Calculated properties

Pb2GaTaN4 (P4mm, #99), at 3 GPa
functional: HSE06@PBE
theoretical smallest direct gap: 1.280 eV

ordered ZnSe0.5Te0.5 (R3m, #160)
functional: HSE06@PBE
theoretical smallest direct gap: 1.355 eV
experiment: ZnSe0.5Te0.5 (alloy, F-43m): band gap 2.12 eV

HfZr2SiO8 (I-4), at 5 GPa
functional: HSE06@PBE
theoretical smallest direct gap: 6.290 eV

PbZnO2 (Pmma), on the lattice of SnZnO2
functional: rVV10
theoretical smallest direct gap: 0.495 eV